Computed values

The (11-20) surface of CsCrTe2 in R-3m (8.3 Å film) was studied in DFT-LDA, where its magnetization M equals 0.75 μB per atom.
WMo2S4Te2 in Cm was studied in r²SCAN+rVV10, where its harmonic average of the effective mass of holes over crystal directions equals 1.040 m_0.
Within hybrid DFT (HSE06), Pt5Cu6Zn in No. 71 is found to have a near-Fermi-level density of states (DOS, window half-width ≈ 0.4 eV) of 0.309 states/eV per atom.
A free-standing 2D crystal of Pt2SSe3 was studied in hybrid DFT (HSE06) (remark: doubtful), where its valence band maximum below the vacuum level equals 6.42 eV.
A free-standing 2D crystal of HgGaTeI in No. 156 (2L) was studied in HSEsol, where its calculated bandgap energy equals 1.62 eV.
Sc2FeAg(110) in No. 123 (6.6 Å thick film) was studied in HISS+SOC (remark: doubtful), where its near-Fermi-level density of states (DOS, window half-width ≈ 0.2 eV) equals 0.562 states/eV per atom.
Within HSE06+D3(BJ), a free-standing 2D crystal of In3Ga5Se4S4 in No. 6 (2L) is found to have a conduction-band effective mass of 0.23 m_0.
Within r²SCAN+rVV10, a free-standing 2D crystal of ScBi4SbTe9 in No. 8 (number of layers: 1) (remark: doubtful) is found to have a valence band maximum below the vacuum level of 5.61 eV.